6H-silicon carbide, molybdenum dopant on a silicon site (Mo(Si)) (site 1 of 3), dopant: Mo, 16.7%
functional: HSE06
calculated gap between filled and empty levels: 0.000 eV

SrCu2O3 in Pmmn, hydrogen dopant on an oxygen site (H(O)) (6-fold site), 1-in-24 replacement
functional: r2SCAN
substitution energy: 2.84 eV

LiBeAs in P6_3mc, (11-20) face, d_slab = 3.8 Å
functional: EV93
ionization energy: 3.54 eV

K2Li2SSe in P4mm, neutral lithium vacancy (V(Li)), 24-atom simulation cell
functional: r2SCAN
net spin moment of the cell: 1 μB
largest spin moment on one atom: 0.192 μB

AuAg3In in R3m, (11-20) face, d_slab = 10.4 Å
functional: HSE06
remark: doubtful: it includes the strain energy of another functional's geometry
surface energy: 0.62 J/m2

SrHN in Cmcm, (001) face, d_slab = 13.6 Å
functional: TM
calculated band gap: 1.16 eV

BaBi4O6Br2 in I4/mmm
functional: HSE06+D3(BJ)
remark: doubtful
density of states within about 0.4 eV of the Fermi level: 0.115 states/eV per atom

Fe5Ni7 in Cmmm
functional: PBEsol
net magnetic moment: 1.40 μB/atom